First-principles data

Q: What does r2SCAN ΔSCF on r2SCAN+rVV10 geometries give for a C atom (in C9H17HfN2O3; bonded to H, O and 2 C; one of 2 alike) of the adsorbed product of the step O-Hf(C5H5)(NMe2)2* + O3 → O-Hf(NMe2)2(C5H5O3)* (earlier: HfCp(NMe2)3 binds at O-H and loses NMe2 as HNMe2) on hydroxylated α-cristobalite SiO₂(101) (single silanols, 4.9 OH/nm²) (adsorption density 0.61 nm⁻²) (remark: its lab check passed, but had no case like this; the product may have lower forms)?
A: The binding energy Eb of the carbon 1s level with respect to the vacuum level of the surface without adsorbates (calibrated to one measured line) is 291.56 eV.

Task: estimate the RPBE ΔSCF on r2SCAN+rVV10 geometries result for a C atom (in C13H17HfO; bonded to 3 H and C; C-C 1.47 Å) of reacted Hf(MeCp)2Me(OMe) (split into C13H17HfO (on Ru) and CH3 (on Ru)) on bare Ru(0001) (coverage 0.63 per nm²) (remark: its lab check passed, but had no case like this; other products may be lower).
Answer: C 1s BE (vs. EF, one-point calibration to experiment) 284.71 eV

Task: estimate the r2SCAN ΔSCF on r2SCAN+rVV10 geometries result for a C atom (bonded to 2 H, C and Zn, and to Hf of the surface) of intact adsorbed ZnEt2 on hydroxylated monoclinic HfO2(-111), with 2.3 terminal OH and 2.3 bridging OH per nm² (coverage 0.76 per nm²) (remark: its lab check passed, but had no case like this).
Answer: binding energy Eb of the carbon 1s level with respect to the vacuum level of the surface without adsorbates (calibrated to one measured line) 288.68 eV

Task: estimate the r2SCAN ΔSCF on r2SCAN+rVV10 geometries result for a C atom (bonded to 3 H and O; one of 4 alike) of intact adsorbed Sn(OMe)4 on hydroxyl-covered (0001) face of alpha-Al₂O₃ bearing 15.3 bridged OH groups per square nanometre (adsorption density 0.73 nm⁻²) (remark: its lab check passed, but had no case like this).
Answer: binding energy Eb of the carbon 1s level with respect to the vacuum level of the surface without adsorbates (calibrated to one measured line) 290.56 eV

Q: What does r2SCAN ΔSCF on r2SCAN+rVV10 geometries give for a C atom (bonded to 3 H and C; one of 2 alike) of intact adsorbed AlMe2(OiPr) on pristine Rh(111) (adsorption density 1.01 nm⁻²) (remark: its lab check passed, but had no case like this; partly dissociated, with a bond stretched by over 18%; at best metastable, as a reacted form is lower)?
A: The C 1s BE (vs. EF, one-point calibration to experiment) is 284.31 eV.

Q: What does RPBE ΔSCF on r2SCAN+rVV10 geometries give for a C atom (bonded to 3 H and N; one of 2 alike) of intact adsorbed SiMe3(NMe2) on pristine Cu(111) (adsorption density 1.14 nm⁻²) (remark: its lab check passed, but had no case like this)?
A: The C 1s BE (vs. EF, one-point calibration to experiment) is 285.56 eV.

Task: estimate the PBEsol ΔSCF on r2SCAN+rVV10 geometries result for a C atom (in C9H17N2Zr; bonded to 3 H and N; one of 4 alike) of reacted ZrCp(NMe2)3 (split into C9H17N2Zr (on Ir) and C2H6N (on Ir)) on bare Ir(111) (coverage 0.98 per nm²) (remark: its lab check passed, but had no case like this; other products may be lower).
Answer: C 1s BE (vs. EF, one-point calibration to experiment) 285.12 eV

Task: estimate the HSE06 ΔSCF on r2SCAN+rVV10 geometries result for a C atom (in C4F5; bonded to 2 C, and to Si of the surface) of reacted hexafluorobutadiene (split into C4F5 (on Si) and F (on Si)) on dimerized Si(100) (2×1) with a monolayer of H, one on each dimer atom (adsorption density 0.85 nm⁻²) (remark: its lab check passed, but had no case like this; other products may be lower).
Answer: binding energy Eb of the carbon 1s level with respect to the vacuum level of the surface without adsorbates (calibrated to one measured line) 289.56 eV

Q: What does RPBE ΔSCF on r2SCAN+rVV10 geometries give for a C atom (bonded to 2 H and 2 C; C-C 1.52 to 1.53 Å) of intact adsorbed HexSH on Mo(110) with half a monolayer of O adsorbed at three-fold hollows in a (2×1) pattern (adsorption density 0.89 nm⁻²) (remark: its lab check passed, but had no case like this; at best metastable, as a reacted form is lower; the hole is probably overscreened in this small cell)?
A: The C 1s BE (vs. EF, one-point calibration to experiment) is 285.53 eV.